Simulation summary

r2SCAN run on an extra Sb atom in amorphous Mo2C, relaxed from the largest voids, mean over sites (remark: a learned potential made the glass) finished: atoms-in-molecules (AIM) charge on Sb at the saddle of the easiest diffusion jump = -0.26 e, Bader volume of Sb at the saddle point of the lowest-barrier hop = 19.5 Å³, Sb magnetic moment at the saddle point of the easiest hop = 0 μB, closest-atom distance from Sb at the transition state of the lowest-barrier diffusion hop = 2.56 Å
r²SCAN on r²SCAN+rVV10 geometries run on α-cristobalite SiO2(101) with 4.9 single silanols per nm², Sb atom (in C10H28GeO2SbSi2; bonded to 2 Si and Ge) of the adsorbed product of the step O-Ge(OEt)3* + Sb(SiMe3)3 → O-Ge(OEt)2(Sb(SiMe3)2)* + SiMe3(OEt) (earlier: Ge(OEt)4 binds at O-H and loses OEt as EtOH), coverage 0.61 per nm² (remark: the product may have lower forms) finished: Sb Bader charge (ground state) = -0.27 e